{"compound": "As2 O1 S2", "space_group": "P4/nmm, tetragonal", "method": "r²SCAN", "remark": "doubtful: it includes the strain energy of another functional's geometry", "heat of formation [eV atom⁻¹]": -0.3}
{"compound": "Mg1 Pb3 S4", "space_group": "C2/m, monoclinic", "method": "r²SCAN", "harmonic average of the effective mass of holes over crystal directions [m0]": 0.247}
{"compound": "B5AlN4P2", "space_group": "R3", "system": "-0.5% biaxial strain in the (0001) plane", "method": "PBE0", "calculated E_g^dir [eV]": 4.291}
{"compound": "AgInGa5", "space_group": "P4/mmm", "system": "+1.2% biaxial strain in the (110) plane", "method": "GGA-PBEsol", "remark": "doubtful", "energy relative to the unstrained structure [meV per atom]": -1.150}